{"formula": "calcium gold copper phosphide (Ca₂AuCuP₂)", "sg": "P6̄m2, no. 187", "case": "+1% equibiaxial strain in (101̄0), other strain components zero", "xc": "PBEsol", "wavenumber of the lowest-lying optical phonon at the Brillouin zone centre (negative if imaginary) [cm⁻¹]": 70.65}
{"formula": "trirutile-type magnesium ditantalate", "case": "-1.6% [110] uniaxial strain", "xc": "PBEsol", "wavenumber of the lowest-lying optical phonon at the Brillouin zone centre (negative if imaginary) [cm⁻¹]": 15.21}
{"formula": "SnTi2CGe2", "sg": "I-4m2", "case": "on the lattice of SnSi2CGe2", "xc": "PBEsol", "wavenumber of the lowest-lying optical phonon at the Brillouin zone centre (negative if imaginary) [cm⁻¹]": -30.84}
{"formula": "InAsO₄ (indium orthoarsenate)", "sg": "Cmcm, no. 63", "xc": "r2SCAN", "wavenumber of the lowest-lying optical phonon at the Brillouin zone centre (negative if imaginary) [cm⁻¹]": 92.41}
{"formula": "LiNbO₂ (lithium niobite)", "sg": "P6₃/mmc, no. 194", "case": "+2% equibiaxial strain in (101̄0), other strain components zero", "xc": "PBEsol", "wavenumber of the lowest-lying optical phonon at the Brillouin zone centre (negative if imaginary) [cm⁻¹]": 58.08, "orientationally averaged electronic relative permittivity εr,∞": 8.566, "static refractive index n(0) averaged over directions": 2.927}
{"formula": "BaSr₂Cd intermetallic", "sg": "I4/mmm, no. 139", "xc": "PBEsol", "wavenumber of the lowest-lying optical phonon at the Brillouin zone centre (negative if imaginary) [cm⁻¹]": 41.57}
{"formula": "TiRhCu intermetallic", "sg": "C2/c, no. 15", "xc": "PBEsol", "wavenumber of the lowest-lying optical phonon at the Brillouin zone centre (negative if imaginary) [cm⁻¹]": 67.12}
{"formula": "In₄NAs₂Sb", "sg": "I4̄, no. 82", "xc": "BEEF-vdW", "wavenumber of the lowest-lying optical phonon at the Brillouin zone centre (negative if imaginary) [cm⁻¹]": 46.37}
{"formula": "Ta₃Mn intermetallic", "sg": "P4/mmm, no. 123", "xc": "r2SCAN", "wavenumber of the lowest-lying optical phonon at the Brillouin zone centre (negative if imaginary) [cm⁻¹]": 108.6}
{"formula": "lithium iron bromide (LiFeBr₄)", "sg": "I4̄, no. 82", "case": "cell parameters taken from LiFeCl₄", "xc": "HSE06", "remark": "doubtful: it relaxed to a cell whose proportions differ from the given one's by over 8%", "wavenumber of the lowest-lying optical phonon at the Brillouin zone centre (negative if imaginary) [cm⁻¹]": 42.13}
{"formula": "Hf₂Nb₃Pt intermetallic", "sg": "R3̄m, no. 166", "xc": "HSE06", "wavenumber of the lowest-lying optical phonon at the Brillouin zone centre (negative if imaginary) [cm⁻¹]": 92.95}
{"formula": "ZnAlAsS", "sg": "R3m, no. 160", "xc": "PBEsol", "wavenumber of the lowest-lying optical phonon at the Brillouin zone centre (negative if imaginary) [cm⁻¹]": 69.77, "average lattice thermal conductivity at 300 K [W/(m K)]": 17.27, "κL (⊥ c, 300 K) [W/(m K)]": 17.33, "lattice thermal conductivity in the c direction at 300 K [W/(m K)]": 17.15, "directionally averaged lattice thermal conductivity at 300 K without isotope scattering [W/(m K)]": 17.79}
{"formula": "CaCoCu₂ intermetallic", "sg": "R3m, no. 160", "xc": "PET-OMat-S (machine-learned potential)", "wavenumber of the lowest-lying optical phonon at the Brillouin zone centre (negative if imaginary) [cm⁻¹]": 88.79}
{"formula": "AgReO₄ (silver(I) perrhenate)", "sg": "I4̄, no. 82", "xc": "r2SCAN", "wavenumber of the lowest-lying optical phonon at the Brillouin zone centre (negative if imaginary) [cm⁻¹]": 33.60}
{"formula": "MgAuIn intermetallic", "sg": "F4̄3m, no. 216", "xc": "optPBE-vdW", "wavenumber of the lowest-lying optical phonon at the Brillouin zone centre (negative if imaginary) [cm⁻¹]": 119.6}
{"formula": "yttrium iron phosphide (YFe₂P₂)", "sg": "I4/mmm, no. 139", "xc": "PBEsol", "wavenumber of the lowest-lying optical phonon at the Brillouin zone centre (negative if imaginary) [cm⁻¹]": 168.8}
{"formula": "La₂NiZn intermetallic", "sg": "Amm2, no. 38", "xc": "HSE06", "wavenumber of the lowest-lying optical phonon at the Brillouin zone centre (negative if imaginary) [cm⁻¹]": 45.98}
{"formula": "zirconium niobium silicide (ZrNbSi₂)", "sg": "P2₁/m, no. 11", "xc": "PBEsol", "wavenumber of the lowest-lying optical phonon at the Brillouin zone centre (negative if imaginary) [cm⁻¹]": 140.8, "electron-phonon coupling constant λ": 0.433, "electron mean free path (EMFP) at 300 K [nm]": 5.631}
{"formula": "Ir2RhPt", "sg": "I-4m2", "xc": "SevenNet-0 (machine-learned potential)", "wavenumber of the lowest-lying optical phonon at the Brillouin zone centre (negative if imaginary) [cm⁻¹]": 66.20}
{"formula": "calcium gallium nitride (Ca₃GaN)", "sg": "Pm3̄m, no. 221", "xc": "PBEsol", "wavenumber of the lowest-lying optical phonon at the Brillouin zone centre (negative if imaginary) [cm⁻¹]": 106.0, "electron mean free path (EMFP) at 300 K [nm]": 4.195}
{"formula": "Sr2Ru4Si3Ge", "sg": "Amm2", "case": "at 2.5 GPa", "xc": "MACE-MPA-0 (machine-learned potential)", "wavenumber of the lowest-lying optical phonon at the Brillouin zone centre (negative if imaginary) [cm⁻¹]": 100.7}
{"formula": "GaBP2", "sg": "P3m1", "case": "+1.5% biaxial strain in the (0001) plane", "xc": "PET-OMAD-S+D3(BJ) (machine-learned potential)", "wavenumber of the lowest-lying optical phonon at the Brillouin zone centre (negative if imaginary) [cm⁻¹]": 59.06}
{"formula": "Ag2Zn", "sg": "Fmmm", "xc": "r2SCAN", "wavenumber of the lowest-lying optical phonon at the Brillouin zone centre (negative if imaginary) [cm⁻¹]": 95.50}
{"formula": "HfTeCl2", "sg": "R3m", "xc": "PBEsol+D3(BJ)+SOC", "wavenumber of the lowest-lying optical phonon at the Brillouin zone centre (negative if imaginary) [cm⁻¹]": 110.3}